PtSeTe on WTeS
functional: r2SCAN+rVV10
binding energy: 16.3 meV/Å²
spacing: 3.52 Å
interface dipole: -0.157 eV

trigonal MgBe2N2 (10-11)/cubic CdS (100) interface
functional: r2SCAN+rVV10 with HSE06 band edges
valence offset (film less substrate): 0.583 eV
conduction offset (film less substrate): 3.90 eV